Calculations on In2AlAs3 in #36 with r2SCAN+rVV10 yield an E_form of -0.43 eV per atom. Calculations on Sr2BeAs2 in P42/mcm with r2SCAN+rVV10 yield an E_form of -1.06 eV per atom. With r²SCAN, we obtain for NiV11O18 in #1 an E_form of -2.56 eV per atom. Calculations on Li2LaMg12InS16 in #123 with r²SCAN yield an E_form of -1.62 eV per atom. Calculations on Co5Ga2C in #65 with r²SCAN yield an E_form of 0.06 eV per atom. With r²SCAN, we obtain for Rb2Y3BO4N2 in #166 an E_form of -2.49 eV per atom. Calculations on LiBi4S7 in #164 with r2SCAN+rVV10 yield an E_form of -0.48 eV per atom. With r²SCAN, we obtain for Sr3Ge2O7 in I4/mmm an E_form of -2.58 eV per atom.